Calculated properties

Q: What does r²SCAN+rVV10 give for the reaction Si-H + HBr → Si-Br + H2 of one molecule with one Si-H bond in amorphous SiCN:H dielectric whose H atomic fraction is 21% (represented by Si46N32C26H28) (at one 1.49 Å bond picked for a low transition state, with the attacked Si bonded to H at 1.49, N at 1.81, C at 1.94 and C at 2.13 Å, and the leaving H to 1 Si) (remark: the glass is a bond-switching model; this glass's gap and easiest reactions may be those of defects)?
A: The ZPE correction to the energy of the unreacted molecule next to the bond (relative to the free gas and bare glass) is 0.05 eV and the reaction zero-point correction ΔZPE (vs. free gas and empty glass, by-product outgassed) is -0.10 eV.

Q: What does r²SCAN+rVV10 give for the reaction Hf-O + H2 → Hf-H + H-O of one molecule with one Hf-O bond in HfAl2O5 in non-crystalline form (one representative bond of length 2.11 Å between the attacked Hf (bound to 8 O) and the departing O (bound to 2 Al and 1 Hf, at 106° and 113° to the bond)) (remark: a learned potential made the glass; other bonds change too)?
A: The ZPE correction to the energy of the unreacted molecule next to the bond (relative to the free gas and bare glass) is 0.25 eV.

Q: What does r²SCAN+rVV10 give for the reaction Na-O + H2 → Na-H + H-O of one molecule with one Na-O bond in Na2Si2O5 in non-crystalline form (at one 2.34 Å bond picked for a low transition state and for a low product, with the attacked Na bonded to 4 O, and the leaving O to 1 Si and 3 Na at angles of 101°, 104° and 135° to the bond) (remark: a learned potential made the glass)?
A: The ZPE correction to the energy of the unreacted molecule next to the bond (relative to the free gas and bare glass) is 0.11 eV.

Task: estimate the r²SCAN+rVV10 result for the reaction Zn-O + NH3 → Zn-NH2 + H-O of one molecule with one Zn-O bond in InGaZnO4 in non-crystalline form (local environment of one typical 1.97 Å bond: 5 O around the attacked Zn, 1 Zn and 3 In around the departing O, with angles of 92°, 115° and 139° to the bond at the latter) (remark: a learned potential made the glass; other bonds change too).
Answer: ZPE correction to the energy of the unreacted molecule next to the bond (relative to the free gas and bare glass) 0.15 eV

Q: What does r²SCAN+rVV10 give for the reaction Si-O + HCl → Si-Cl + H-O of one molecule with one Si-O bond in borophosphosilicate glass with three B and two P to 14 Si (modelled as Si28B6P4O75) (at one 1.61 Å bond picked as typical, with the attacked Si bonded to 4 O, and the leaving O to 2 Si at an angle of 150° to the bond) (remark: the glass is a bond-switching model)?
A: The ZPE correction to the energy of the unreacted molecule next to the bond (relative to the free gas and bare glass) is 0.05 eV, the ZPE of the transition state minus that of the free gas and the empty glass is 0.10 eV and the zero-point energy correction to the reaction energy (relative to the free gas and the empty glass) is 0.13 eV.

Q: What does r²SCAN+rVV10 give for the reaction S-S + HCl → S-Cl + H-S of one molecule with one S-S bond in GeS2 in non-crystalline form (at a representative 2.06 Å bond whose attacked S binds 1 S and 1 Ge and whose leaving S binds 1 S and 1 Ge at 94° to the bond) (remark: a learned potential made the glass)?
A: The ZPE correction to the energy of the unreacted molecule next to the bond (relative to the free gas and bare glass) is 0.03 eV, the ZPE of the transition state minus that of the free gas and the empty glass is 0.05 eV and the zero-point energy correction to the reaction energy (relative to the free gas and the empty glass) is 0.05 eV.

Q: What does r²SCAN+rVV10 give for the reaction Si-O + H2 → Si-H + H-O of one molecule with one Si-O bond in borosilicate glass (BSG) with 4 B atoms per 15 Si atoms (Si30B8O72 cell) (one 1.62 Å bond chosen for a low-energy saddle point, first coordination shell 4 O around the attacked Si and 1 B + 1 Si around the leaving O, whose bond angle is 136°) (remark: the glass is a bond-switching model)?
A: The ZPE correction to the energy of the unreacted molecule next to the bond (relative to the free gas and bare glass) is 0.03 eV, the ZPE of the transition state minus that of the free gas and the empty glass is 0.13 eV and the zero-point energy correction to the reaction energy (relative to the free gas and the empty glass) is 0.26 eV.

Task: estimate the r²SCAN+rVV10 result for the reaction Si-N + HCl → Si-Cl + H-N of one molecule with one Si-N bond in Si4O5N2 in non-crystalline form (single site selected for low ETS, d(Si–N) = 1.75 Å, attacked Si bonded to 2 O + 2 N, leaving N to 3 Si, ∠Si–N–Si = 115° and 129° from this bond) (remark: a learned potential made the glass).
Answer: ZPE correction to the energy of the unreacted molecule next to the bond (relative to the free gas and bare glass) 0.05 eV

Task: estimate the r²SCAN+rVV10 result for the reaction Si-O + H2S → Si-SH + H-O of one molecule with one Si-O bond in SiCO glass without hydrogen (carbon content 9 at.%, represented by Si42C10O64) (single reaction site chosen for low ETS and low E_product, 1.67 Å bond, first shell of attacked Si: 4 O, of leaving O: 2 Si, θ(Si–O–Si) = 133°) (remark: the glass is a bond-switching model).
Answer: ZPE correction to the energy of the unreacted molecule next to the bond (relative to the free gas and bare glass) 0.04 eV, ZPE of the transition state minus that of the free gas and the empty glass 0.00 eV and zero-point energy correction to the reaction energy (relative to the free gas and the empty glass) 0.14 eV

Task: estimate the r²SCAN+rVV10 result for the reaction Ge-Se + NH3 → Ge-NH2 + H-Se of one molecule with one Ge-Se bond in amorphous GeSe2 (at one 2.38 Å bond picked as typical, with the attacked Ge bonded to 4 Se, and the leaving Se to 2 Ge at an angle of 80° to the bond) (remark: a learned potential made the glass).
Answer: ZPE correction to the energy of the unreacted molecule next to the bond (relative to the free gas and bare glass) 0.04 eV and zero-point energy correction to the reaction energy (relative to the free gas and the empty glass) -0.02 eV